Calculated properties

With r2SCAN ΔSCF, we obtain for an O atom (neighbours Ga at 1.85 Å (which has 4 O), Ga at 1.85 Å (4 O), In at 2.26 Å (5 O); 2.37 Å from the defect) at an O vacancy (charge +2; the missing O was bonded to 2 Ga and 1 Zn; nearest metals Ga at 2.1 Å, Ga at 2.7 Å, Zn at 2.7 Å, Ga at 3.4 Å and Zn at 3.9 Å) in InGaZnO4 (amorphous, quench rate = 270 K/ps) (remark: not checked against measurements; a learned potential made the glass; without the cell's charged background, about 0.2 eV higher per unit of positive charge) a core-level O 1s binding-energy shift (relative to its element's mean in the defect-free film) of 1.00 eV.
With transition-state theory on rev-vdW-DF2//r2SCAN+rVV10, we obtain for the reaction [C4H7O2]* + MoCl5 → Cl* + [C4H7O2]MoCl4 at a full inhibitor layer of butanoic acid (bound by nPrCOOH + OH* → C4H7O2* + H2O; 3.4 per nm²) on amorphous SiO2 with 4.1 OH per nm² (1.45 nm² cell, gas at 10 Pa) (remark: not checked against measurements; one patch of a glass that a learned potential made; the separated products may be too high; the slab has a lower form; with estimated vibrations) a Arrhenius activation energy of desorption of the gaseous product (400 °C) of 0.90 eV and a log10 of the rate constant of desorption of the gaseous product in s⁻¹ (400 °C) of 12.6.